Ir(acac)(CO)2 + NH3 → IrH(acac)(NH2)(CO)2 (gas-phase oxidative addition), acac: acetylacetonate by ωB97X-D3(BJ) → q_Hirshfeld(Ir) in the first reactant 0.09 e, length of the nitrogen–hydrogen bond that reacts in the second reactant 1.01 angstrom, Mayer bond order of the second reactant's reacting nitrogen–hydrogen bond 1.00, Hirshfeld charge at the N center of the second reactant -0.33 e
gas-phase oxidative addition of SiH2Cl2 to IrH(CO)3 to form IrH2(SiHCl2)(CO)3 by ωB97X-D3(BJ) → q_Hirshfeld(Ir) in the first reactant -0.10 e, length of the silicon–hydrogen bond that reacts in the second reactant 1.47 angstrom, Mayer bond order of the second reactant's reacting silicon–hydrogen bond 0.94, Hirshfeld charge at the Si center of the second reactant 0.35 e